Computed values

| compound | space group | theory | min. NN distance for Co [angstrom] |
|---|---|---|---|
| CoCl3 | #12 | r2SCAN+rVV10 | 2.235 |